Ru₂Sn₁₃ in No. 2 | DFT-r2SCAN | states at Fermi level with spin-orbit coupling 0.39 per eV per atom
Sr5Sn3 in I4/mcm | DFT-r2SCAN | elastic constant (C11) 59.9 GPa | elastic constant (C12) 17.8 GPa | elastic constant (C13) 17.4 GPa | elastic constant (C33) 39.8 GPa | elastic constant (C44) 20.5 GPa | elastic constant (C66) 30.4 GPa
Co3PdSe8 in C2/m | r²SCAN+rVV10 | unscreened plasma energy of free electrons 3.89 eV | least unscreened plasma energy over polarisations 2.99 eV | lowest plasmon 21.35 eV | sunlight absorbed by an opaque piece 44 % | daylight through a 10 nm film 25 % | width of hyperbolic range 0.00 eV
La₂YMg in No. 123 | DFT-r2SCAN | net moment 0.00 μB/atom
Ag₃CuF₆ in No. 14 | DFT-r2SCAN | bulk modulus 77 GPa
BaMnCr₂O₈ in No. 164 | r²SCAN+U | energy above hull 48 meV/atom | density 3.70 g/cm³
SmBiO₄ in No. 15 | DFT-HSE06 (remark: 4f levels left out) | theoretical band gap 2.26 eV
CaMn(SeO₄)₂ in No. 119 | r²SCAN+U shifted to the HSE06 gap | onset of direct absorption at 1 per μm 5.65 eV | theoretical onset above band gap 0.70 eV | onset of direct absorption at 10 per μm 6.18 eV | direct absorption at 589 nm 0.00 per μm | efficiency of an ideal solar cell 0.5 μm thick by direct absorption 0.0 %
MgPtAs in F-43m | DFT-r2SCAN | mean Bader charge (Mg) 1.63 e | mean Bader charge (Pt) -1.39 e | mean Bader charge (As) -0.24 e
BaPd₂SbAs in No. 139 | DFT-r2SCAN | bulk modulus 78 GPa
TaPd₂Cu in No. 139 | DFT-r2SCAN | nearest neighbours (Pd–Pd) 2.73 Å | nearest neighbours (Ta–Cu) 2.73 Å
Ti6ZnGa2 in C2/m | DFT-r2SCAN | resistivity times mean free path along worst axis 49.5 ×10⁻¹⁶ Ω m²
Pd₇Ge₂Bi in No. 139 | DFT-r2SCAN | states at the Fermi level per eV per atom of its element (Pd 4d) 0.25 | states at the Fermi level per eV per atom of its element (Ge 4s) 0.072 | states at the Fermi level per eV per atom of its element (Ge 4p) 0.37 | states at the Fermi level per eV per atom of its element (Bi 6s) 0.096 | states at the Fermi level per eV per atom of its element (Bi 6p) 0.65
Y₆As₂P₃Se in No. 12 | DFT-r2SCAN | absorption of a small sphere in water (400 to 700 nm) 10 μm²/μm³ | absorption of a small sphere in water (700 to 1350 nm) 4.8 μm²/μm³
ordered MgGa₀.₅Al₁.₅ in No. 166 | DFT-r2SCAN | quadrupole coupling size (Ga) 11.0 MHz | highest NQR line (Ga) 5.51 MHz | field gradient Vzz (Al) 0.67 ×10²¹ V/m² | field gradient's asymmetry (Al) 0.99 | quadrupole coupling size (Al) 2.39 MHz | highest NQR line (Al) 0.634 MHz
La₄PN₂Te₂ in No. 12 | r²SCAN+rVV10 | net moment 0.00 μB/atom